zinc-blende BeS (F-43m), Co substituting for Be, 1 in 27 | optPBE-vdW | total spin moment m_s of the cell: 3 μ_B | maximum local spin moment: 2.184 μ_B
GaHgTeI (P3m1, #156), nanosheet, 2 monolayers | HSE06+D3 (remark: doubtful) | EA: 3.6 eV